| Formula | Space group | Case | Functional | Remark | Result |
|---|---|---|---|---|---|
| Rh4Co | C2/m | (001) surface, 11.2 Å film | DFT-PBEsol | - | density of electronic states g(E) within roughly 0.2 eV on either side of the Fermi level 1.621 states/eV per atom; spin polarisation of the electronic states near the Fermi level -8.91 %; largest on-site spin moment 1.565 μ_B |
| Au8 Ir1 | I4/mmm, #139 | - | DFT-r2SCAN | - | density of electronic states g(E) within roughly 0.2 eV on either side of the Fermi level 0.494 states/eV per atom |
| Y2RuCo | Fm-3m | (110) surface, 11.8 Å film | DFT-r2SCAN | - | density of electronic states g(E) within roughly 0.2 eV on either side of the Fermi level 0.637 states/eV per atom; spin polarisation of the electronic states near the Fermi level -25.85 %; largest on-site spin moment 1.701 μ_B |
| C1 Ni6 Zn2 | Fm-3m, #225 | (111)-oriented surface, 12.5 Å thick film | DFT-HSE06 | - | density of electronic states g(E) within roughly 0.2 eV on either side of the Fermi level 0.301 states/eV per atom |
| Co1 Sc5 | C2/m, #12 | - | DFT-PBEsol | - | density of electronic states g(E) within roughly 0.2 eV on either side of the Fermi level 1.303 states/eV per atom; Voigt–Reuss–Hill shear modulus 35.79 GPa; Young's modulus (Voigt–Reuss–Hill average) 90.87 GPa; Poisson's ratio ν_H in the Hill approximation 0.270; polycrystalline longitudinal sound velocity 5.458 km/s; transverse elastic wave velocity in the polycrystal 3.066 km/s |
| Ca5Ag4Zn | P4/mmm | (110) surface, 7.8 Å film | DFT-PBEsol | doubtful | density of electronic states g(E) within roughly 0.2 eV on either side of the Fermi level 0.719 states/eV per atom |
| In5 S7 | C2/m, #12 | (110)-oriented surface, 10.8 Å thick film | DFT-r2SCAN | - | density of electronic states g(E) within roughly 0.2 eV on either side of the Fermi level 0.246 states/eV per atom |
| Rh2Pt7 | P-31m | (10-10) surface, 16.5 Å film | optB88-vdW | - | density of electronic states g(E) within roughly 0.2 eV on either side of the Fermi level 1.923 states/eV per atom |